{"formula": "zinc blende SiGe", "case": "Hg_Si, an ordered alloy, charge +1, spin 3/2, about Td symmetry, nucleus: Hg with 4 Ge at 2.59 to 2.60 Å, part of the defect and with the most spin", "xc": "HSE06 hybrid DFT", "remark": "the ground state is unsure; probably depends on the cell's size; sensitive to the k-mesh; the isotropic part lacks core polarization", "isotropic hyperfine constant a_iso of mercury-199 [MHz]": -484, "anisotropic ¹⁹⁹Hg hyperfine constant b (A∥ = a + 2b) [MHz]": 0.00}